crystal & space group & system & functional & remark & result \\
\hline
orthorhombic DyNiGa$_{2}$ & Cmcm, No. 63 & (010) slab & RPBE & - & E$_{ads}$(H) from RPBE -0.23 eV; E$_{ads}$(S) from RPBE -2.11 eV; RPBE adsorption energy difference E$_{ads}$(H) − E$_{ads}$(S) 1.88 eV \\
orthorhombic Ca$_{3}$Ni$_{3}$Cu & Cmcm, No. 63 & (010) slab & RPBE & - & E$_{ads}$(H) from RPBE -0.47 eV; CO adsorption energy (RPBE) -1.746 eV; relative adsorption energy E$_{ad}$(H) − E$_{ad}$(CO) at the RPBE level 1.28 eV \\
Ti2ZnN & P63/mmc & (0001) surface, slab: large & RPBE & - & E$_{ads}$(H) from RPBE -1.26 eV; OH adsorption energy (RPBE) -2.248 eV; relative adsorption energy E$_{ad}$(H) − E$_{ad}$(OH) at the RPBE level 0.98 eV \\
orthorhombic Fe$_{5}$Ni$_{3}$ & Cmmm, No. 65 & (221) slab & RPBE & - & E$_{ads}$(H) from RPBE -0.51 eV; OH adsorption energy (RPBE) -0.60 eV; relative adsorption energy E$_{ad}$(H) − E$_{ad}$(OH) at the RPBE level 0.08 eV \\
L12 ScGa3 & Pm-3m & (111) surface & RPBE & - & E$_{ads}$(H) from RPBE 0.11 eV; OH adsorption energy (RPBE) -0.55 eV; relative adsorption energy E$_{ad}$(H) − E$_{ad}$(OH) at the RPBE level 0.66 eV \\
tetragonal Zr$_{2}$PdSb$_{3}$ & P$\bar{4}$m2, No. 115 & (001) slab & RPBE & - & E$_{ads}$(H) from RPBE 0.07 eV; E$_{ads}$(S) from RPBE -0.65 eV; RPBE adsorption energy difference E$_{ads}$(H) − E$_{ads}$(S) 0.72 eV \\
tetragonal W$_{2}$Ga$_{5}$ & P4/mbm, No. 127 & (201) slab & RPBE & - & E$_{ads}$(H) from RPBE -0.32 eV; OH adsorption energy (RPBE) -0.58 eV; relative adsorption energy E$_{ad}$(H) − E$_{ad}$(OH) at the RPBE level 0.27 eV \\
tetragonal triiron boride & I$\bar{4}$, No. 82 & (110) slab & RPBE & - & E$_{ads}$(H) from RPBE -0.044 eV \\
hexagonal Ce$_{2}$Mn$_{3}$Cu$_{9}$P$_{7}$ & P$\bar{6}$, No. 174 & (21$\bar{3}$1) slab & RPBE & - & E$_{ads}$(H) from RPBE -0.55 eV; E$_{ads}$(S) from RPBE -2.00 eV; RPBE adsorption energy difference E$_{ads}$(H) − E$_{ads}$(S) 1.44 eV \\
ZrTa2N & P4/nmm & (001) surface & RPBE & - & E$_{ads}$(H) from RPBE 0.29 eV; E$_{ads}$(Cl) from RPBE -1.56 eV; RPBE adsorption energy difference E$_{ads}$(H) − E$_{ads}$(Cl) 1.84 eV \\
tetragonal ZnBeSe$_{2}$ & I$\bar{4}$2d, No. 122 & (110) slab & RPBE & - & E$_{ads}$(H) from RPBE 1.71 eV \\
monoclinic Bi$_{5}$Se$_{5}$S$_{2}$ & C2/m, No. 12 & (001) slab & RPBE & relaxed again to a c axis 8% longer than its try's & E$_{ads}$(H) from RPBE 0.40 eV; OH adsorption energy (RPBE) 0.14 eV; relative adsorption energy E$_{ad}$(H) − E$_{ad}$(OH) at the RPBE level 0.27 eV \\
Sr2InAl3 & Cm & (001) surface & RPBE & - & E$_{ads}$(H) from RPBE -0.38 eV \\
cubic CaPd$_{3}$O$_{4}$ & Pm$\bar{3}$n, No. 223 & (211) slab, slab: large & RPBE & - & E$_{ads}$(H) from RPBE -1.12 eV; CO adsorption energy (RPBE) -1.31 eV; relative adsorption energy E$_{ad}$(H) − E$_{ad}$(CO) at the RPBE level 0.19 eV \\
stannite Cu2HgSnSe4 & I-42m & (001) surface, slab: large & RPBE & - & E$_{ads}$(H) from RPBE 0.757 eV \\
wurtzite-derived Zn$_{2}$PN$_{3}$ & - & (100) slab & RPBE & - & E$_{ads}$(H) from RPBE 0.62 eV \\